## tetragonal (P42/nmc) HfO2 with Sn on 6.25% of the cation sites, stress-free, one quasi-random Hf30Sn2O64 cell
r2SCAN+rVV10 results
Q_Bader(Sn), mean: 2.60 e
Q_Bader(Hf), mean: 2.74 e
Q_Bader(O), mean: -1.36 e

## monoclinic (P21/c) Hf0.5Zr0.5O2 with Sn on 6.25% of the cation sites, stress-free, one quasi-random Hf15Zr15Sn2O64 cell
r2SCAN+rVV10 results
Q_Bader(Sn), mean: 2.61 e
Q_Bader(Hf), mean: 2.72 e
Q_Bader(Zr), mean: 2.69 e
Q_Bader(O), mean: -1.35 e

## tin-doped Hf0.5Zr0.5O2, monoclinic P21/c polymorph, 12.5% cation-site doping, zero stress, one Hf14Zr14Sn4O64 special quasirandom structure (SQS)
r2SCAN+rVV10 results
Q_Bader(Sn), mean: 2.60 e
Q_Bader(Hf), mean: 2.72 e
Q_Bader(Zr), mean: 2.69 e
Q_Bader(O), mean: -1.35 e

## HfO2 in the tetragonal P42/nmc phase with 18.8% tin substitution on the cation sublattice, zero stress, one Hf26Sn6O64 special quasirandom structure (SQS)
r2SCAN+rVV10 results
remark: the tetragonal cell is distorted, and is tetragonal only on average
Q_Bader(Sn), mean: 2.59 e
Q_Bader(Hf), mean: 2.74 e
Q_Bader(O), mean: -1.35 e